First-principles data

According to r2SCAN, CaCuZn (Imm2) has a 450 nm reflectance of 65 %, a 550 nm reflectance of 71 %, a 633 nm reflectance of 70 % and a 650 nm reflectance of 69 %.
According to r2SCAN, La2Pt3Sn (P63/mmc) has a 450 nm reflectance of 52 %, a 550 nm reflectance of 45 %, a 633 nm reflectance of 53 % and a 650 nm reflectance of 53 %.